{"compound": "CeAu2Cd", "space_group": "Fm-3m", "method": "r2SCAN", "bandgap calculated with spin–orbit coupling (SOC) [eV]": 0.00}
{"compound": "GeLa6Sn2Te3", "space_group": "C2/m", "method": "HSE06", "bandgap calculated with spin–orbit coupling (SOC) [eV]": 0.00}
{"compound": "Li4PmTe8Tm3", "space_group": "R-3m", "method": "HSE06", "remark": "4f levels left out", "bandgap calculated with spin–orbit coupling (SOC) [eV]": 1.26}
{"compound": "HfNiZr", "space_group": "Cm", "method": "r2SCAN", "bandgap calculated with spin–orbit coupling (SOC) [eV]": 0.00}
{"compound": "BiCsN", "space_group": "C2/m", "method": "HSE06", "bandgap calculated with spin–orbit coupling (SOC) [eV]": 0.00}
{"compound": "HfPd5Si", "space_group": "P4/mmm", "method": "r2SCAN", "bandgap calculated with spin–orbit coupling (SOC) [eV]": 0.00}
{"compound": "NPtTaV2", "space_group": "P4/mmm", "method": "r2SCAN", "bandgap calculated with spin–orbit coupling (SOC) [eV]": 0.00}
{"compound": "Ca3IrZn2", "space_group": "Pnma", "method": "r2SCAN", "bandgap calculated with spin–orbit coupling (SOC) [eV]": 0.00}
{"compound": "Ga4Bi3As", "space_group": "R3m", "method": "HSE06", "bandgap calculated with spin–orbit coupling (SOC) [eV]": 0.00}
{"compound": "AgAuP2Sr2", "space_group": "P-6m2", "method": "HSE06", "bandgap calculated with spin–orbit coupling (SOC) [eV]": 0.00}
{"compound": "P5Sb", "space_group": "P21/m", "method": "HSE06", "bandgap calculated with spin–orbit coupling (SOC) [eV]": 0.00}
{"compound": "AcCm3(PO4)4", "space_group": "Cm", "method": "r2SCAN", "bandgap calculated with spin–orbit coupling (SOC) [eV]": 3.48}
{"compound": "In4MgSe8Sn", "space_group": "R3m", "method": "HSE06", "bandgap calculated with spin–orbit coupling (SOC) [eV]": 0.00}
{"compound": "Ir2Rh3W", "space_group": "Pmmn", "method": "r2SCAN", "bandgap calculated with spin–orbit coupling (SOC) [eV]": 0.00}
{"compound": "Ca2Au3Al5", "space_group": "Cmc21", "method": "r2SCAN", "bandgap calculated with spin–orbit coupling (SOC) [eV]": 0.00}
{"compound": "FeSbSc4", "space_group": "C2/c", "method": "r2SCAN", "bandgap calculated with spin–orbit coupling (SOC) [eV]": 0.00}